At the DD-r2SCANH with spin-orbit coupling level, Rb₂TeO₄ (rubidium tellurate) in Fd3̄m, No. 227 shows a theoretical band gap of 6.84 eV.